Calculated properties

cubic GaAs (gallium monoarsenide) (F4̄3m), beryllium on the gallium sublattice at the Ga-core Lomer dislocation, Burgers vector 1/2⟨110⟩, line along ⟨110⟩, glide plane (001), core structure: 5/7 ring, one defect per 16.0 Å of line by r²SCAN (remark: this method missed its lab check in Si; may be much too strong, as the cell's other dislocations add to the shear; only the best place tried, as it's hardly bound or is repelled; the clean dislocation would itself be charged; includes the potential of a charged line, which depends on the cell; the crystal between the cell's cores is strongly sheared) -> defect–dislocation binding energy for q = -1, positive for attraction -0.04 eV
SiHMe3 adsorbed on bare monoclinic HfO2(001), coverage 0.95 per nm², intact by r²SCAN+rVV10 (remark: the surface is metastable, as it has a lower form; at best metastable, as a reacted form is lower in r2SCAN+rVV10) -> Bader charge on the adsorbate (net, positive for electron loss) 0.06 e, change in vacuum level on adsorption -0.86 eV
Ga-Zn-O in the amorphous phase (Ga:Zn at. ratio 1:1), Zn atom (bonded to 4 O; 3.63 Å from the defect) at an O vacancy holding two H (charge 0; as two H on metals; the missing O was bonded to 2 Ga and 1 Zn; nearest metals Ga at 1.7 Å, Ga at 2.9 Å, Ga at 3.1 Å, Zn at 3.6 Å and Ga at 3.7 Å) by HSE06 on r²SCAN geometries (remark: such values missed their lab check; a learned potential made the glass; includes a lasting rearrangement of the glass) -> ⁶⁷Zn quadrupolar coupling constant C_Q 23.8 MHz
near-interface O vacancy in HfO₂/SiO₂/strained Si₀.₇₅Ge₀.₂₅(001) (in-plane lattice constant of Si), 2.6 Å into the amorphous SiO2 from interface 1, the upper (001) face of Si0.75Ge0.25 against SiO2, total charge 0, reaction: among the atoms of Si-Si + H2O, a step that breaks Si-H and O-H and forms Si-H and O-H by HISS (remark: one path at one site in one model; a more direct path may be much lower; not checked against measurements) -> relative energy of the transition state (zero: separated neutral site and H₂O gas molecule) 0.25 eV
Ru(dmbd)(CO)₃(ads) → Ru(CO)₃(ads) + dmbd(ads) on Ru(0001) bearing 7.5 CO per square nanometre, 1.59 nm² cell, dmbd: 2,3-dimethylbutadiene by optB88-vdW//rev-vdW-DF2 (remark: the same calculation in rev-vdW-DF2 missed its lab check on clean surfaces' barriers; DFT didn't follow the whole path; an earlier saddle may be higher) -> ETS − EIS, with the adsorbed reactant as initial state 2.45 eV, ETS relative to the gas-phase reactant -0.65 eV
wurtzite ZnO (P63mc), Ga on Zn's site next to N on O's site, charge +1, spin 1/2, about Cs symmetry, nucleus: O with 4 Zn at 1.94 to 2.03 Å, 3.16 Å from the atom with the most spin by DD-PBE0 on HSE06 geometries -> a_iso(¹⁷O) -9.21 MHz, ¹⁷O dipolar hyperfine coupling T (A∥ = a_iso + 2T) -9.12 MHz, ¹⁷O quadrupole coupling constant -0.99 MHz, net unpaired spin inside the atomic Voronoi polyhedron 0.051 electrons
tetragonal (P42/nmc) ZrO₂ co-doped with 3.12 at.% Ba and 3.12 at.% Mo (cation basis), stress-free, one quasi-random Zr30BaMoO64 cell by r²SCAN+rVV10 (remark: this method missed its lab check) -> total energy relative to the ferroelectric orthorhombic phase (Pca21) 0.5 meV per formula unit
wurtzite GaN doped with 16.7% In on the cation sites, (0001) film at -1% biaxial strain, one quasi-random Ga40In8N48 cell, uniform polarization reversal through the layered hexagonal structure by r²SCAN+rVV10 -> volume per cation at the transition state 23.68 Å^3, c/a ratio in the transition-state geometry 1.662, calculated bandgap (at the transition state) 2.06 eV
α-cristobalite SiO2(101) with 4.9 single silanols per nm², reaction Sn-O-H* + SiH3(NiPr2) → Sn-O-SiH3* + HNiPr2 (next cycle's ligand exchange; following O-H* + SnCl4 → O-SnCl3* + HCl and then O-SnCl3* + H2O → O-SnCl2(OH)* + HCl and then O-SnCl2(OH)* + H2O → O-SnCl(OH)2* + HCl and then O-SnCl(OH)2* + H2O → O-Sn(OH)3* + HCl; the grafted Sn is bonded to one O and one OH of the surface), 1.63 nm² cell by RPBE//r²SCAN+rVV10 (remark: r2SCAN+rVV10 missed its lab check on barriers; a barrierless path may exist; the starting surface has a lower form) -> activation energy Ea measured from the adsorbed state 0.46 eV, transition state energy ETS referenced to the non-interacting reactants 0.81 eV
cubic Mo₃Si (trimolybdenum silicide) (Pm3̄n), Zn in an interstitial position by r²SCAN -> q_Bader(Zn) -0.77 e, atomic magnetic moment of zinc 0 Bohr magnetons, relaxation volume 19.4 Å^3, shortest zinc-silicon distance 2.08 angstrom, shortest zinc-molybdenum distance 2.43 angstrom
amorphous In-Ga-Zn oxide (In:Ga:Zn = 3:1:1), O atom (bonded to 1 In, 1 Ga and 1 Zn; 3.59 Å from the defect) at an O vacancy with one H 2.7 Å away (charge -1; as H on metal; the missing O was bonded to 4 In; the metals nearest to the vacant site are In at 1.9 Å, In at 2.3 Å, In at 2.6 Å, In at 2.7 Å and In at 2.8 Å) by r²SCAN (remark: such values missed their lab check; a learned potential made the glass; it may ionize in a larger cell; metals trap two of the electrons, and in HSE06 such forms are almost never as stable as charge +1) -> ¹⁷O quadrupolar coupling constant C_Q 5.38 MHz, EFG asymmetry parameter η 0.33
thermal ALD of Ir on Ir(111) from Ir(hfac)(CO)2, then N2O, doses: 10 Pa for 2 s then 100 Pa for 10 s, with 5 s purges, hfac: hexafluoroacetylacetonate by a mean-field microkinetic model on optB88-vdW//rev-vdW-DF2 (worse than guessing on published processes) (remark: this model missed its lab check; the model has no sink for the precursor's carbon, so any that stays limits growth; self-limited growth) -> net growth per cycle of iridium at a deposition temperature of 300 °C 2.5 atoms/nm²
monoclinic ZrO₂, space group P21/c, doped with gadolinium (12.5% of cation sites) and containing 3.12% compensating oxygen vacancies, clamped to the polar phase's (001) plane at 0% biaxial strain, in its own lowest orientation, one quasi-random Zr28Gd4O62 cell by LDA (remark: not checked against measurements; a more distorted form of the stress-free polar phase is lower) -> ΔE relative to the polar Pca2_1 film -21.8 meV per formula unit
cubic Mo (molybdenum) (Im3̄m), cleavage fracture along a (100) sheet of B_i defects, 2.52 B per nm² or 1 per 4 primitive cells of the plane, neutral cell, cut between atomic planes 1.58 Å apart, with B in the crystal before cleaving by r²SCAN (remark: r2SCAN probably overstates the clean faces' magnetism) -> q_Bader(B) -1.06 e, shortest boron-molybdenum distance 1.998 angstrom, dilation normal to the plane of the sheet 0.26 angstrom
V_O near the a-HfO₂/a-Al₂O₃ interface, 3.0 Å into the amorphous Al2O3 from interface 1, at a site bonded to 3 Al, Fermi level at the VBM of amorphous HfO2, against O2 molecules by r²SCAN (remark: one site in one model; not checked against measurements) -> formation energy (q = 0) 6.58 eV
cubic MgO (magnesium monoxide) (Fm3̄m), Sc incorporated on the Mg sublattice paired with a Mg vacancy defect, charge +1, spin 1, about C2v symmetry, nucleus: O with 6 Mg at 2.08 to 2.14 Å, 2.94 Å from the atom with the most spin, mean of 4 alike by PBEsol on HSE06 geometries (remark: HSE06, which gave the structure, may spread the hole too far) -> a_iso(¹⁷O) -0.56 MHz, ¹⁷O dipolar hyperfine coupling T (A∥ = a_iso + 2T) -2.87 MHz, ¹⁷O quadrupole coupling constant -0.65 MHz, net unpaired spin inside the atomic Voronoi polyhedron 0.039 electrons
cubic SrTiO₃ (Pm-3m) with a 6.25% Ce fraction on the Ti sublattice (1.0×10²¹ cm⁻³), periodic array of neutral dopants, at the undoped r2SCAN lattice, no spin-orbit coupling by TASK on r²SCAN geometries (remark: not checked against measurements; forms that distort the whole host were lower) -> impurity scattering potential for electrons (rms matrix element times cell volume) at q = 0.80 Å⁻¹ and 0.09 eV from the conduction band edge 120 eV Å³
clean NiAl(110) surface, ordered monolayer of the amine C4H11N (R-NH2 → RNH2*, R = butyl) by r²SCAN+rVV10 on rev-vdW-DF2 geometries (remark: this kind of calculation missed its lab check) -> packing density with the lower energy per molecule (3.46 vs. 4.33) 3.46 molecules/nm²
rutile GeO2 (P42/mnm) with Zr on 4.17% of the Ge sites (1.5×10²¹ cm⁻³), periodic array of neutral dopants, at the undoped r2SCAN lattice, no spin-orbit coupling by HSE06 on r²SCAN geometries (remark: this method missed its lab check) -> calculated doped-minus-undoped band gap difference using the host-like band edges 0.235 eV
cleavage by aqueous HCl of the Ge–N bond in a GeF₃-NH₂ cluster modeling the oxidized surface of germanium nitride, 3 further explicit waters, etchant at 1 mol/L, its parts already together, associative path by LC-ωPBE-D3(BJ)/SMD//B3LYP-D4 (remark: this method missed its lab check; no saddle was found, so a constrained structure stands in for it) -> free energy of the Ge–Cl bond-forming transition state TS1 relative to the isolated reactants at 25 °C 32.7 kJ mol⁻¹
In-Ga-O in the amorphous phase (In:Ga at. ratio 1:5), O atom (neighbours Ga at 1.82 Å (which has 4 O), Ga at 1.89 Å (5 O), Ga at 1.89 Å (4 O); 3.89 Å from the defect) at interstitial H (charge -1; as H on metal; nearest metals Ga at 1.6 Å, Ga at 2.3 Å, Ga at 2.4 Å, Ga at 2.9 Å and In at 3.2 Å) by r²SCAN (remark: such values missed their lab check; a learned potential made the glass; usually not the lowest form at this charge) -> ¹⁷O quadrupolar coupling constant C_Q 5.75 MHz, EFG asymmetry parameter η 0.39
the gas-phase protolysis TiCl4 + PH3 → Ti(PH2)Cl3 + HCl by PW6B95-D3(BJ)//ωB97X-D3(BJ) (remark: the same calculation in ωB97M-V missed its lab check on transition metals' reaction enthalpies) -> enthalpy change from reactants to products at 298 K 114.5 kJ mol⁻¹
wurtzite gallium mononitride (P6₃mc), Mn incorporated on the Ga sublattice paired with F in an interstitial position, charge 0, spin 3/2, about Cs symmetry, nucleus: Ga with 4 N at 1.95 to 2.05 Å and 1 F at 2.04 Å, 3.15 Å from the atom with the most spin, mean of 2 alike by r²SCAN on HSE06 geometries (remark: the isotropic part lacks core polarization; in a test radical the isotropic part was over 25% off the all-electron value) -> isotropic hyperfine parameter a(⁶⁹Ga) 14.9 MHz, dipolar hyperfine coupling T(⁶⁹Ga) (A∥ = A_iso + 2T) 1.54 MHz
ZrSi2 (Cmcm), Ga on Zr's site, rich limits set by the pure elements or spontaneous vacancies, ignoring other compounds by optB86b-vdW on r²SCAN geometries (remark: not checked against measurements) -> defect formation energy of dissolved Ga, Zr-rich chemical potentials, bulk Ga reference 4.24 eV, defect formation energy of dissolved Ga, Si-rich chemical potentials, bulk Ga reference 2.23 eV